According to MACE-MPA-0 (machine-learned potential), orthorhombic lanthanum nickel germanide LaNi₄Ge [Cmmm] has a mean atomic volume of 14.9 Å³ per atom.